Computed values

Ba$_{3}$Li$_{4}$N$_{6}$Si$_{2}$ [C2/m, monoclinic] | r²SCAN | splitting of the top two valence bands: 0.01 eV
LaMg2TaN4 [Pmn21] | r²SCAN | splitting of the top two valence bands: 0.04 eV
Ag$_{6}$CaCl$_{8}$ [P$\bar{3}$, trigonal] | r2SCAN+rVV10 | splitting of the top two valence bands: 0.00 eV
O$_{2}$SSm$_{2}$ [P$\bar{3}$m1, trigonal] | r²SCAN | splitting of the top two valence bands: 0.00 eV